Simulation summary

Ca$_{2}$Pt$_{2}$Ga [C2/c] by DFT-r2SCAN -> highest zone-centre vibrational wavenumber excluding the longitudinal-optical (LO) shift 235 cm^-1, lowest optical phonon frequency 66 cm^-1, frequency of Ca vibrating in phase with its periodic images 171 cm^-1
Sm$_{9}$Ga$_{4}$ [I4/m] by DFT-r2SCAN -> G 26 GPa, Young's modulus (Y) 66 GPa
Ba2HfO4 [I4/mmm] by DFT-r2SCAN -> BTE-calculated LTC along the a axis at 300 K using r2SCAN 5.12 W/(m·K), κ$_{L}$ along b at 300 K (r2SCAN, phonon BTE) 5.12 W/(m·K), r2SCAN BTE lattice thermal conductivity along c at 300 K 3.54 W/(m·K), thermal-conductivity-weighted median phonon mean free path at 300 K from r2SCAN BTE calculations 28.5 nm, isotopically pure average lattice thermal conductivity at 300 K (r2SCAN, BTE) 4.60 W/(m·K), four-phonon scattering fraction for heat-carrying modes at 300 K from the Boltzmann transport equation with r2SCAN 12.9 %
Zr$_{8}$C$_{4}$N$_{3}$ [C2/m] by DFT-r2SCAN -> net magnetic moment μ 0.00 μ_B/atom
Y$_{3}$RuO$_{7}$ [C222$_{1}$] by DFT-HSE06 -> computed minimum direct energy gap 2.45 eV
Co2Si3 [P63/mmc], (10-12) surface, no spin by DFT-r2SCAN -> surface energy γ 1.82 J/m^2
Zn$_{4}$V$_{2}$O$_{9}$ [P2$_{1}$] by DFT-r2SCAN -> total (electronic + ionic) dielectric constant 12.8
CaLaN$_{4}$ [C2] by DFT-r2SCAN -> compression modulus 83 GPa
La2CrO6 [C2/c] by Boltzmann equation in r²SCAN -> ratio of coherence conductivity κ$_{c}$ to total lattice thermal conductivity κ$_{L}$ at 300 K (BTE with the r2SCAN functional) 18.22 %, r2SCAN Boltzmann-transport lattice thermal conductivity anisotropy (highest/lowest direction) at 300 K 1.91, lowest directional κ$_{L}$ at 300 K (r2SCAN) 1.38 W/(m·K), mean relative phonon linewidth at 300 K (BTE, r2SCAN) 3.87 %, κ$_{l}$,avg (300 K, phonon BTE, r2SCAN) 2.12 W/(m·K)
HgBi$_{2}$ [P$\bar{3}$m1] by DFT-r2SCAN -> volume 34.0 Å3/atom
Ca$_{6}$ThO$_{8}$ [Fm$\bar{3}$m] by DFT-r2SCAN -> largest eigenvalue of κ$_{lat}$ (r2SCAN, phonon BTE, T = 300 K) 4.68 W/(m·K)
BaSi$_{7}$P$_{10}$ [P1] by DD-r²SCANH with spin-orbit coupling -> computed band gap 1.45 eV
Th2C [Fd-3m] by DFT-r2SCAN -> formation energy per atom -0.25 eV per atom
La$_{4}$Co$_{2}$Sn$_{5}$ [C2/m] by DFT-r2SCAN -> crystal density 7.13 g/cc, energy above the convex hull of competing phases 52 meV atom⁻¹, atomization energy per atom 4.43 eV per atom, DOS at E$_{F}$ 0.34 per eV per atom
WO$_{3}$ (tungsten trioxide) [P2$_{1}$/c] by a fit to the RPA's screening (on r²SCAN's bands) -> reciprocal screening length 1.33 Å⁻¹
HoSc$_{4}$Mg$_{5}$ [P4/mmm] by DFT-r2SCAN (remark: 4f moments left out; the magnetic order is undecided) -> maximum on-site magnetic moment 0.28 Bohr magnetons, saturation magnetic polarisation J$_{s}$ 0.01 T, spin polarization ratio at the Fermi energy (absolute value) 5 %, E(lowest non-FM order) − E(FM) -2 meV per magnetic atom
TaO2F [C2/c] by r²SCAN+U -> formation energy per atom -3.20 eV per atom
Y$_{4}$AsS$_{2}$ (012) surface [Cmcm] by DFT-r2SCAN -> work function φ 3.55 eV
BaCuSiTe$_{3}$ [Pc] by r²SCANh -> computed band gap 2.37 eV [lab value: BaCuSiTe3 (monoclinic): band gap 1.65 eV]
Sc11Mg9Rh4 [Cmmm] by DFT-r2SCAN -> G 30 GPa, Young's modulus (Y) 78 GPa
BaHg2Sn2 [C2/m], (310) surface by DFT-r2SCAN -> work function φ 3.78 eV
TmZrN$_{2}$ [R$\bar{3}$m] by DFT-r2SCAN (remark: 4f moments left out) -> net magnetic moment μ 0.00 μ_B/atom
BaLu$_{2}$O$_{4}$ [Pnma] by PBE0 -> electronic part of the relative permittivity (ε$_{el}$) 3.85, minimum optical phonon frequency at q = 0 50 cm^-1, top of the phonon spectrum at Γ with the LO–TO correction applied 585 cm^-1
Ga$_{4}$As$_{3}$P [P$\bar{4}$3m] by DFT-r2SCAN -> volume 22.1 Å3/atom